First-principles data

Calculations on Ti substituting for Si at the Σ5 (210)[001] symmetric tilt grain boundary in fluorite NiSi2 (one solute atom per 1.30 nm²) with RPBE (remark: not checked against measurements; the solute relaxes over 1 Å off that site) yield a solute segregation energy to the energetically preferred site from a substitutional site in bulk NiSi2 (negative if bound) of -0.73 eV.

Calculations on Cl on the Si site at the Si-terminated NiSi2(111)/Si-terminated 3C-SiC(111) coincidence interface (one solute atom per 1.13 nm², matched at 9:13 surface cells, rotated by 13.9°, SiC strained by 2.9% and 2.9%) with RPBE (remark: not checked against measurements; an idealized interface, with no sites tried inside the SiC) yield a solute segregation energy to the energetically preferred site from a substitutional site in bulk NiSi2 (negative if bound) of -1.68 eV.